Calculated properties

Compound  Case  Method  Remark  Barrier height referenced to the adsorbed state [eV]  Saddle-point energy relative to the separated reactants [eV]  ΔE‡_rev (adsorbed products) [eV]  Overall activation energy, largest rise from any state to a later one, with desorption included [eV]
amorphous SiO₂ with 4.1 OH/nm²  reaction O-H* + SiMe3Cl → O-SiMe2Cl* + CH4 (first ligand exchange), 1.45 nm² cell  RPBE//r²SCAN+rVV10  r2SCAN+rVV10 missed its lab check on barriers; one patch of a glass that a learned potential made  2.05  2.17  3.18  2.17